DFT results

Cu (Fm$\bar{3}$m), tungsten as a solute on the (100) face, substitutional W on a mid-terrace top-layer Cu site of unreconstructed vicinal (9 $\bar{1}$ 1), 11.4 Å wide terraces, one W every 7.6 Å along the [011] step direction by RPBE on rescaled PBEsol geometries (remark: relaxed with another moment than this method's) => W site moment, m(W) 1.5 μ_B